Calculated properties

| crystal | system | theory | remark | result |
|---|---|---|---|---|
| gas-phase reaction WO(NH2)3F + NH3 → WO(NH2)4 + HF | - | r²SCAN-D4//ωB97X-D3(BJ) | the same calculation in ωB97M-V missed its lab check on activation energies; the saddle lies below the separated products | H(TS) − H(separated reactants) at 298 K on the singlet (S = 0) surface 67.1 kJ mol⁻¹ |
| the gas-phase protolysis SiH2F2 + H2 → SiH3F + HF | - | CCSD(T)//ωB97X-D3(BJ) | the same calculation in ωB97M-V missed its lab check on activation energies | H(TS) − H(separated reactants) at 298 K on the singlet (S = 0) surface 256.3 kJ mol⁻¹ |
| abstraction Si(OCH3)4(g) + O(g) → Si(OCH2)(OCH3)3(g) + OH(g) | - | ωB97M-V//ωB97X-D3(BJ) | this method missed its lab check on activation energies | activation enthalpy at 298 K relative to the separated reactants on the triplet surface 3.4 kJ mol⁻¹ |
| gas-phase reaction CpTa(CO)4 + HCOOH → Ta(HCOO)(CO)4 + C5H6 | - | r²SCAN-D4//ωB97X-D3(BJ) | the same calculation in ωB97M-V missed its lab check on activation energies | H(TS) − H(separated reactants) at 298 K on the singlet (S = 0) surface 113.2 kJ mol⁻¹ |
| gas-phase oxidative addition of Si2H6 to IrCl3 to form Ir(SiH3)2Cl3 | - | PBE0-D3(BJ)//ωB97X-D3(BJ) | the same calculation in ωB97M-V missed its lab check on activation energies; strong spin-orbit coupling is left out | activation enthalpy at 298 K relative to the separated reactants on the triplet surface -130.9 kJ mol⁻¹ |
| gas-phase reaction Ta(CH3)3Cl2 + CH3OH → Ta(CH3O)(CH3)3Cl + HCl | - | PBE0-D3(BJ)//ωB97X-D3(BJ) | the same calculation in ωB97M-V missed its lab check on activation energies | H(TS) − H(separated reactants) at 298 K on the singlet (S = 0) surface 15.9 kJ mol⁻¹ |
| gas-phase reaction Ga(CH3O)2(CH3) + CH3OH → Ga(CH3O)3 + CH4 | - | PW6B95-D3(BJ)//ωB97X-D3(BJ) | the same calculation in ωB97M-V missed its lab check on activation energies | H(TS) − H(separated reactants) at 298 K on the singlet (S = 0) surface 70.0 kJ mol⁻¹ |
| the gas-phase oxidative addition Co(CO)2(NO) + HBr → CoHBr(CO)2(NO) | - | r²SCAN-D4//ωB97X-D3(BJ) | the same calculation in ωB97M-V missed its lab check on activation energies; spin-contaminated | H(TS) − H(separated reactants) at 298 K on the singlet (S = 0) surface -51.8 kJ mol⁻¹ |
| Sb(N(CH3)2)3(g) + CH3(g) → Sb(CH3NCH2)(N(CH3)2)2(g) + CH4(g) | - | PW6B95-D3(BJ)//ωB97X-D3(BJ) | the same calculation in ωB97M-V missed its lab check on activation energies | Δ‡H at 298 K (doublet PES, referenced to separated reactants) 20.1 kJ mol⁻¹ |
| gas-phase reaction Hf(MeCp)2(CH3)2 + SiF(OH)(OSiH3)2 → Hf(OSiF(OSiH3)2)(MeCp)2(CH3) + CH4 | second reactant: a molecular model of a silanol beside a fluoride; surface modeled: silica | PW6B95-D3(BJ)//ωB97X-D3(BJ) | not checked against measurements | H(TS) − H(separated reactants) at 298 K on the singlet (S = 0) surface -9.6 kJ mol⁻¹ |
| the gas-phase oxidative addition CuCl + GeH4 → CuH(GeH3)Cl | - | PW6B95-D3(BJ)//ωB97X-D3(BJ) | the same calculation in ωB97M-V missed its lab check on activation energies | activation enthalpy at 298 K relative to the separated reactants on the triplet surface 237.9 kJ mol⁻¹ |
| gas-phase protolysis Ni(CH2CHCH2)Cp + HBr → NiCpBr + CH3CHCH2 | - | r²SCAN-D4//ωB97X-D3(BJ) | the same calculation in ωB97M-V missed its lab check on activation energies | activation enthalpy at 298 K relative to the separated reactants on the triplet surface 79.2 kJ mol⁻¹ |
| gas-phase reaction Al(CH3CH(CH3)O)(CH3)2 + Si(NH2)(OSiH3)3 → Al(CH3CH(CH3)O)(CH3)(NH2) + Si(CH3)(OSiH3)3 | second reactant: a molecular model of an amino group on oxide; surface modeled: silicon oxynitride | r²SCAN-D4//ωB97X-D3(BJ) | not checked against measurements | H(TS) − H(separated reactants) at 298 K on the singlet (S = 0) surface 14.8 kJ mol⁻¹ |
| gas-phase ligand exchange SiH3N(CH3)2 + SiH(CH3)3 → SiH4 + Si(CH3)3(N(CH3)2) | - | CCSD(T)//ωB97X-D3(BJ) | not checked against measurements | H(TS) − H(separated reactants) at 298 K on the singlet (S = 0) surface 112.6 kJ mol⁻¹ |
| gas-phase reaction MoO(OH)2Cl2 + H2O → MoO(OH)3Cl + HCl | - | r²SCAN-D4//ωB97X-D3(BJ) | the same calculation in ωB97M-V missed its lab check on activation energies; the saddle lies below the separated products | H(TS) − H(separated reactants) at 298 K on the singlet (S = 0) surface -6.5 kJ mol⁻¹ |
| the gas-phase protolysis Mo(N(CH3)2)4 + CH3CH(CH3)OH → Mo(CH3CH(CH3)O)(N(CH3)2)3 + HN(CH3)2 | - | PW6B95-D3(BJ)//ωB97X-D3(BJ) | the same calculation in ωB97M-V missed its lab check on activation energies | H(TS) − H(separated reactants) at 298 K on the singlet (S = 0) surface 13.6 kJ mol⁻¹ |